half-Heusler HfCoBi | WC (remark: without LO-TO splitting) | highest optical phonon frequency at Γ 219 cm⁻¹